DFT results

r²SCAN+rVV10 gives Sn3O4 (P21/c) an energy per unit area required to peel a layer from the bulk of 25.4 meV/Å², an exfoliation energy of 51 meV atom⁻¹, a monolayer ionization potential of 5.62 eV and an electron affinity of an isolated layer of 2.43 eV.

r²SCAN+rVV10 predicts that HfSnTe4 (Cmc21) has an energy per unit area required to peel a layer from the bulk of 21.4 meV/Å², an exfoliation energy of 83 meV atom⁻¹ and a monolayer ionization potential of 4.83 eV.

r²SCAN+rVV10 predicts that Nb2RhTe6 (C2/m) has an energy per unit area required to peel a layer from the bulk of 31.1 meV/Å², an exfoliation energy of 128 meV atom⁻¹, an exfoliation energy from a more stable stacking of 31.4 meV/Å², a N(EF) of the monolayer of 0.63 per eV per atom and a monolayer WF of 5.22 eV.

r²SCAN+rVV10 predicts that Zr2AsTe2 (R-3m) has an energy per unit area required to peel a layer from the bulk of 23.5 meV/Å², an exfoliation energy of 62 meV atom⁻¹, a N(EF) of the monolayer of 0.32 per eV per atom, a monolayer WF of 5.05 eV and a layer thickness between outermost atomic planes of 6.72 Å.

r²SCAN+rVV10 gives C24H16Cu4N30 (P-1, triclinic) an energy per unit area required to peel a layer from the bulk of 15.6 meV/Å², an exfoliation energy of 19 meV atom⁻¹, a monolayer ionization potential of 4.50 eV and an electron affinity of an isolated layer of 3.89 eV.

r²SCAN+rVV10 gives La3N2 (R-3m, rhombohedral) an energy per unit area required to peel a layer from the bulk of 90.0 meV/Å², an exfoliation energy of 211 meV atom⁻¹, an exfoliation energy from a more stable stacking of 90.9 meV/Å², a N(EF) of the monolayer of 0.70 per eV per atom and a monolayer WF of 3.64 eV.

r²SCAN+rVV10 predicts that W(BO3)2 (C2/m) has an energy per unit area required to peel a layer from the bulk of 14.6 meV/Å², an exfoliation energy of 35 meV atom⁻¹, an exfoliation energy from a more stable stacking of 17.5 meV/Å² and a monolayer ionization potential of 7.34 eV.

r²SCAN+U+rVV10 gives HgFe2Br6Cl2 (P-3) an energy per unit area required to peel a layer from the bulk of 10.9 meV/Å², an exfoliation energy of 38 meV atom⁻¹ and a monolayer ionization potential of 8.02 eV.